Simulation summary

SrAgSi in P63/mmc, neutral Ag-on-Si antisite, 24-atom cell by r²SCAN -> average outward relaxation of the first-neighbor shell around the defect 0.192 angstrom, largest atomic shift in the host crystal 0.192 angstrom
trigonal lead(II) selenide in No. 164, neutral Se vacancy defect (v(Se)), 36-atom host supercell by r²SCAN -> average outward relaxation of the first-neighbor shell around the defect -0.125 angstrom
triclinic Pb4Cd3S5Te2 in No. 1, neutral Pb vacancy defect (v(Pb)) (site 1 of 4), 28-atom host supercell by PBEsol -> average outward relaxation of the first-neighbor shell around the defect 0.102 angstrom, largest atomic shift in the host crystal 0.238 angstrom
monoclinic Al2Si2O7 in No. 14, neutral O vacancy defect (v(O)) (site 3 of 4), 44-atom host supercell by r²SCAN -> average outward relaxation of the first-neighbor shell around the defect -0.329 angstrom, largest atomic shift in the host crystal 0.331 angstrom